Computed values

rhombohedral lead actinium iron oxide (Pb$_2$AcFeO$_6$) (space group R3, #146) by r²SCAN+U => energy of formation -1.86 eV/atom
tetragonal yttrium iridium gold germanide (Y$_2$Ir$_3$AuGe$_4$) (space group P-4m2, #115) by DFT (r2SCAN) => resistivity times mean free path along worst axis 59.2 ×10⁻¹⁶ Ω m²
orthorhombic intermetallic YAgAl (space group Imm2, #44) by DFT (r2SCAN) => volume 21.5 Å³/atom
tetragonal HfGeS (space group P4/nmm, #129) by DFT (r2SCAN) => mean interband ε2 from 800 to 2500 nm 7.7